{"compound": "monoclinic hafnium oxide", "system": "point defect Te_O, charge +1, spin 1/2, on the O site with 3 Hf at a mean 2.08 Å, about C1 symmetry, nucleus: Hf with 6 O at 2.02 to 2.29 Å and 1 Te at 2.68 Å, 2.68 Å from the atom with the most spin", "method": "HSE06", "remark": "this charge is never the stable one; the isotropic part lacks core polarization", "A_iso(¹⁷⁷Hf) [MHz]": 95.4, "¹⁷⁷Hf anisotropic hyperfine parameter b (A∥ = a + 2b) [MHz]": 12.0}
{"compound": "reaction AlH(CH3)2* → Al(CH3)2* + H* on Al-terminated θ-CuAl2(001) precovered with 2.2 dmap per nm²", "system": "1.83 nm² cell, dmap: 1-dimethylamino-2-propoxide", "method": "RPBE//rev-vdW-DF2", "remark": "the surface itself rearranges; it binds differently on the clean surface; the clean surface's cell may differ in width; the top lies below the separated reactants or products", "transition-state destabilisation relative to the clean surface, both energies referenced to the gas (positive = less stable) [eV]": 0.55}
{"compound": "a-In-Ga-O (cation ratio In:Ga = 3:1)", "system": "In atom (bonded to 5 O; 3.48 Å from the defect) at an O vacancy (charge +2; the missing O was bonded to 2 In and 1 Ga; nearest metals In at 2.3 Å, Ga at 2.3 Å, In at 2.4 Å, Ga at 3.2 Å and In at 3.4 Å)", "method": "r²SCAN", "remark": "not checked against measurements; a learned potential made the glass; includes a lasting rearrangement of the glass; without the cell's charged background, about 0.2 eV higher per unit of positive charge; with the core hole its sign may differ", "initial-state indium 1s core-electron binding energy minus its mean value in the film without defects [eV]": 0.10, "defect-induced initial-state shift in the In 1s binding energy of the same atom [eV]": 0.04}
{"compound": "dissociative loss of I from Al(CH3CH(CH2)CH3)2I* to Al(CH3CH(CH2)CH3)2* + I* on Al-terminated ZrAl3(110) of D0₂₃ type", "method": "optB88-vdW//rev-vdW-DF2", "remark": "the same calculation in rev-vdW-DF2 missed its lab check", "activation energy from the adsorbed reactant [eV]": 0.35, "saddle-point energy with respect to the gaseous reactant [eV]": -1.31}
{"compound": "amorphous InGaZnO4 surface with 6.9 OH groups per nm²", "system": "band of the bend of OH bonded to Al and In (the lower in wavenumber of 2 such; one mode per cell) at the reacting site after the step O-H* + O-AlCl2* → (O)2AlCl* + HCl (earlier: AlCl3 monomer binds at O-H and loses Cl as HCl), cell area 1.2 nm²", "method": "r2SCAN+rVV10", "remark": "such values missed their lab check in r2SCAN+rVV10; one small patch, and a learned potential made the glass; other bonds also changed, which the equation doesn't show; the product may have lower forms; less sure, as it couples to atoms that were held", "harmonic vibrational frequency [cm-1]": 414, "harmonic wavenumber after deuteration (H → D) [cm-1]": 347}
{"compound": "orthorhombic Hf0.5Zr0.5O2(100) on amorphous Al2O3", "system": "O atom (bonded to 3 Al at 1.78 to 1.83 Å; 2.6 Å from the defect's centre; 2.3 Å into the amorphous Al2O3 from the interface) at an O vacancy (charge 0; at the interface) in a stack", "method": "PBEsol ΔSCF on HSE06 geometries", "remark": "atoms' shifts narrowly missed their lab check; one small model of the interface; the alloy is an ordered stand-in; includes this model's interface dipole", "ΔE_B(O 1s) relative to the mean defect-free o-Hf0.5Zr0.5O2 line [eV]": 0.51, "initial-state effect on the O 1s core-level shift relative to the mean O 1s line of defect-free orthorhombic Hf0.5Zr0.5O2 [eV]": -0.28, "O 1s core-level shift due to final-state effects, taking as reference the mean line inside the defect-free orthorhombic Hf0.5Zr0.5O2 film [eV]": 0.79}
{"compound": "glassy Ga2O3", "system": "Ga atom (bonded to 4 O at 1.83 to 1.87 Å) (the lower in coupling of 2 such), defect-free, melt-quenched sample 6", "method": "LAK on r2SCAN geometries", "remark": "such values missed their lab check; a learned potential made the glass", "NQCC C_Q for Ga-71 [MHz]": -13.4}
{"compound": "O vacancy near the interface of monoclinic HfO2 with its (001) face on amorphous SiO2", "system": "at a depth of 6.2 Å in amorphous SiO2 from interface 1", "method": "r²SCAN", "remark": "one site in one model; shallow levels aren't counted; includes a wider rearrangement of the stack", "lowest-formation-energy charge state at the VBM of monoclinic HfO2 [e]": 2, "most stable charge state with the Fermi level at the conduction-band minimum of monoclinic HfO2 [e]": 0.00}